* lanthanum vanadium trioxide (LaVO3) [Pm-3m, cubic]: TPSS (remark: not the ground state) D(E) averaged from about 0.2 eV below to about 0.2 eV above EF 0.629 states/eV per atom